Computed values

DFT (r2SCAN) run on Pu2Li6O7 (#2) finished: electron mass (at 4° from the normal to the ab plane) = 45 m_e
r2SCAN+rVV10 run on C2H14N2O16P4Sc2 (#13) finished: electron mass (at 15° from the normal to the ab plane) = 11 m_e, electron mass (along b) = 17 m_e, electron mass (at 15° from a) = 20 m_e
DFT (r2SCAN) run on OsNaCsO4 (#82) finished: electron mass (in the ab plane) = 6.1 m_e, electron mass (along c) = 9.6 m_e
r2SCAN+rVV10 run on Zr6CI12 (#148) finished: electron mass (in the ab plane) = 1.6 m_e, electron mass (along c) = 2.7 m_e
DFT (r2SCAN) run on AgPN2 (#122) finished: electron mass (in the ab plane) = 0.45 m_e, electron mass (along c) = 0.57 m_e
DFT (r2SCAN) run on ordered Hg0.5Zn0.5S (#33) finished: electron mass (along c) = 0.12 m_e, electron mass (along b) = 0.13 m_e, electron mass (along a) = 0.14 m_e
DFT (r2SCAN) run on Gd2H4Te (R-3m) finished: electron mass (in the ab plane) = 1.4 m_e, electron mass (along c) = 5.6 m_e
r2SCAN+U run on VAlNaCl6 (#163) finished: electron mass (in the ab plane) = 21 m_e, electron mass (along c) = 22 m_e
DFT (r2SCAN) run on GaK5O4 (#59) finished: electron mass (along a) = 0.43 m_e, electron mass (along b) = 0.46 m_e, electron mass (along c) = 0.50 m_e
r2SCAN+rVV10 run on CdLi2I4 (#82) finished: electron mass (in the ab plane) = 0.39 m_e, electron mass (along c) = 0.61 m_e
DFT (r2SCAN) run on In2CaF8 (#12) finished: electron mass (at 4° from [10−1]) = 0.45 m_e, electron mass (along b) = 0.50 m_e, electron mass (at 23° from [101]) = 0.53 m_e
r2SCAN+U run on UCeCl6 (#174) finished: electron mass (along c) = 27 m_e
DFT (r2SCAN) run on ScBaBS4 (#11) finished: electron mass (along b) = 0.87 m_e, electron mass (at 2° from [10−1]) = 1.3 m_e, electron mass (at 17° from [101]) = 2.0 m_e
r2SCAN+rVV10 run on SnCsI2Br perovskite (#123) finished: electron mass (in the ab plane) = 0.12 m_e, electron mass (along c) = 0.92 m_e
r2SCAN+rVV10 run on C12H18O4 (#2) finished: electron mass (at 3° from b) = 40 m_e
r2SCAN+rVV10 run on YPuBr6 (C2) finished: electron mass (along b) = 32 m_e
r2SCAN+U+rVV10 run on Mg2CrI6 (C2/m) finished: electron mass (along b) = 0.79 m_e, electron mass (along a) = 24 m_e
DFT (r2SCAN) run on Hf3PbO8 (#3) finished: electron mass (along b) = 0.95 m_e, electron mass (at 10° from the normal to the bc plane) = 1.2 m_e, electron mass (at 10° from c) = 3.0 m_e
r2SCAN+rVV10 run on KSr3Br7 (Cmcm) finished: electron mass (along a) = 0.40 m_e, electron mass (along b) = 0.40 m_e, electron mass (along c) = 0.43 m_e
DFT (r2SCAN) run on KGaS2 (C2/c) finished: electron mass (at 2° from the normal to the ab plane) = 0.53 m_e, electron mass (across that direction) = 0.29 m_e
r2SCAN+rVV10 run on Sb2OSeS (#12) finished: electron mass (along a) = 0.13 m_e, electron mass (along b) = 2.0 m_e, electron mass (normal to the ab plane) = 2.9 m_e
r2SCAN+rVV10 run on Mn2SCl2 (P-3m1) finished: electron mass (in the ab plane) = 1.0 m_e
DFT (r2SCAN) run on NbAlBa4O8 (#65) finished: electron mass (along a) = 0.97 m_e, electron mass (along c) = 1.2 m_e, electron mass (along b) = 2.1 m_e
DFT (r2SCAN) run on Al2O3 (Pbca) finished: electron mass (along b) = 0.39 m_e, electron mass (along a) = 0.40 m_e, electron mass (along c) = 0.41 m_e